We ran PBEsol on BrCl5Co2Ni (space group Cm) (remark: doubtful: it includes the strain energy of another functional's geometry) and found that its Ni3Cl5Br–Co3Cl5Br mixing energy (Cm endmembers as reference) is 0.329 meV per atom.